| formula | symmetry | theory | remark | energy of formation [eV/atom] |
|---|---|---|---|---|
| SnCu5 | C2/m, #12 | PET-OMat-S (machine-learned potential) | - | 0.03 |
| BeK2RbCsAs2 | R3m, #160 | MACE-MPA-0 (machine-learned potential) | - | -0.40 |
| In4GaAs5 | Imm2 | PBEsol | - | -0.21 |
| TiTa2Ir | P42/mmc | LAK | - | -0.61 |
| ZrSc2Se4 | Cmmm, #65 | LDA | doubtful: it includes the strain energy of another functional's geometry | -1.68 |
| Ti3Sn | Pm-3n | r²SCAN | - | -0.32 |
| Sn3HfZn4O12 | P-1, #2 | MACE-MPA-0 (machine-learned potential) | - | -1.92 |
| CaSn2As | P4/mmm | SOGGA | - | -0.48 |
| Zr2CN4 | P-3m1, #164 | PBEsol | - | -1.21 |
| IrSbTe | Pca21, #29 | PET-MAD-S 1.6 (machine-learned potential) | - | -0.48 |
| ZnLiNaSiSe4 | Pc, #7 | HSE06 | - | -0.93 |
| HgPb5Te6 | C2/m, #12 | SCAN | - | -0.31 |